First-principles data

Formula; System; Method; Remark; Result
amorphous SiO2 surface with an OH density of 4.1 nm⁻²; "reaction [C6H5O]* + Ru(tmm)(CO)3 → [C6H5O]Ru(tmm)(CO)2* + CO (Ru(tmm)(CO)3 = tricarbonyl(trimethylenemethane)ruthenium) at a full inhibitor layer of phenol (bound by phenol + OH* → C6H5O* + H2O; 4.1 per nm²), less one molecule per cell,, lateral cell area 1.45 nm², under 10 Pa of gas"; transition-state theory on ωB97M-V//r²SCAN+rVV10; "not checked against measurements; from a constrained structure, not a true saddle; one patch of a glass that a learned potential made; the slab has a lower form; with estimated vibrations"; "log10 of the net rate per site in s⁻¹ at 150 °C, for this reaction in the absence of competing ones -20.6; log10 of the net rate per site in s⁻¹ at 250 °C, for this reaction in the absence of competing ones -17.0; log10 of the net rate per site in s⁻¹ at 350 °C, for this reaction in the absence of competing ones -14.5"
pristine (100) surface of TiN; "reaction Mo(CO)6 → Mo(CO)5* + CO* at a full inhibitor layer of 2,2,6,6-tetramethyl-3,5-heptanedione (enol) (bound by Hthd → C11H19O2* + ½ H2; 1.7 per nm²), lateral cell area 1.78 nm², under 10 Pa of gas"; transition-state theory on optB88-vdW//r²SCAN+rVV10; "not checked against measurements; an unconfirmed saddle; its electronic state is in doubt; the product can fall back, so it assumes a further step that takes 1 s; with estimated vibrations"; "log10 of the net rate per site in s⁻¹ at 150 °C, for this reaction in the absence of competing ones -13.9; log10 of the net rate per site in s⁻¹ at 250 °C, for this reaction in the absence of competing ones -14.3; log10 of the net rate per site in s⁻¹ at 350 °C, for this reaction in the absence of competing ones -14.5"
amorphous HfO2 with 6.7 OH per nm²; MoOCl4 adsorbed, 1.19 nm² cell; transition-state theory on rev-vdW-DF2//r²SCAN+rVV10; "not checked against measurements; includes a rearrangement of the surface; one patch of a glass that a learned potential made"; "Arrhenius activation energy of molecular desorption at 250 °C 1.68 eV; lg(k_des/s⁻¹), molecular desorption, T = 150 °C -2.2; lg(k_des/s⁻¹), molecular desorption, T = 250 °C 1.6; lg(k_des/s⁻¹), molecular desorption, T = 350 °C 4.2; lg(k_des/s⁻¹), molecular desorption, T = 450 °C 6.1"
amorphous Si3N4 surface with 4.3 NH2 nm⁻² and 4.3 NH nm⁻²; "reaction [C5H7O2]* + Mo(C6H6)2 → [C5H7O2]Mo(C6H6)* + C6H6 at a full inhibitor layer of acetylacetone (enol) (bound by Hacac + NH2* → C5H7O2* + NH3; 3.4 per nm²), 1.16 nm² supercell"; rev-vdW-DF2//r²SCAN+rVV10; "not checked against measurements; from a constrained structure, not a true saddle; its edge-sharing tetrahedra may be unusually reactive; one patch of a glass that a learned potential made; the slab has a lower form; the top may be a constrained point on the way into the layer"; activation energy from the adsorbed state 1.64 eV